DFT results

compound; space group; theory; enthalpy of formation [eV per atom]
tetragonal Y4Au3Zn; P4/mmm, No. 123; PBEsol; -0.75
Zr2Zn2GaAl; P-6m2; PBEsol; -0.50
orthorhombic Y2NiPdAs2; Pmc21, No. 26; MACE-MPA-0 (machine-learned potential); -1.12
Cs2CaCdI6; P-3m1; r²SCAN; -1.66